DFT results

Within r2SCAN+rVV10, Sr4PdH3O3 (I4mm) is found to have an energy of formation of -1.83 eV/atom.
MgNaBr3 (#148) was studied in r2SCAN+rVV10, where its energy of formation equals -1.72 eV/atom.
Within HSE06, Al2La2CaO7 (#139) is found to have an energy of formation of -3.32 eV/atom.
Ru3Co2V2Ta2TiCaSb6 (#156) was studied in PBEsol, where its energy of formation equals -0.42 eV/atom.
Ta2MgO4 (#58) was studied in r²SCAN, where its energy of formation equals -2.72 eV/atom.
Within r²SCAN, Al18Fe7WSi4 (#146) is found to have an energy of formation of -0.08 eV/atom.
Within r2SCAN+rVV10, Y4As3Se (#221) is found to have an energy of formation of -1.94 eV/atom.
Sn2Zr11Te3 (#22) was studied in r2SCAN+rVV10, where its energy of formation equals -0.59 eV/atom.
Within HSE06, CuBe18BSe20 (P2) is found to have an energy of formation of -0.85 eV/atom.
Within r²SCAN, BaB2C2 (#140) is found to have an energy of formation of -0.30 eV/atom.
Within PBEsol, Hf2Ta2N3 (I4/mmm) is found to have an energy of formation of -1.43 eV/atom.
Within HSE06, TaLuCaN3 (#12) is found to have an energy of formation of -1.43 eV/atom.
NiPdP4 (P2/m) was studied in PBEsol, where its energy of formation equals -0.46 eV/atom.
Within HSE06, Ba2LaAs2Cl (Pmmn) is found to have an energy of formation of -1.81 eV/atom.
SrCaAgInAs2H2 (Pmna) was studied in r²SCAN, where its energy of formation equals -0.66 eV/atom.
Ba3Bi4O12 (Im-3m) was studied in r²SCAN, where its energy of formation equals -1.74 eV/atom.
Within r²SCAN, ZnCd2I6 (#68) is found to have an energy of formation of -0.72 eV/atom.
Within r2SCAN+rVV10, BiSnTe (P4/nmm) is found to have an energy of formation of -0.12 eV/atom.
Within r2SCAN+rVV10, ZnCu2La2BaSb4 (#122) is found to have an energy of formation of -0.85 eV/atom.
Within vdW-DF-cx, bulk Janus 3R-MoSeS is found to have an energy of formation of -0.83 eV/atom.
Within r²SCAN, ZrSc (#187) is found to have an energy of formation of 0.03 eV/atom.
Within r2SCAN+U, CuBe4CoO6 (R-3m) is found to have an energy of formation of -2.37 eV/atom.
Within r²SCAN, Au4Pt2Ge (#139) is found to have an energy of formation of -0.06 eV/atom.
Cs2Ag (P21/m) was studied in r²SCAN, where its energy of formation equals 0.04 eV/atom.